Calculated properties

compound, system, functional, remark, segregation energy from the film's middle (negative if favorable) [eV per Nd]
M-phase (P21/c) HfO2 (-111) film with 6 layers of metal ions and vacuum on both sides, "bare, defects per 44 Å²: 2 Nd on Hf and 1 V_O, dopant position: cation layer 1 (surface)", r2SCAN+rVV10, this method missed its lab check, -1.491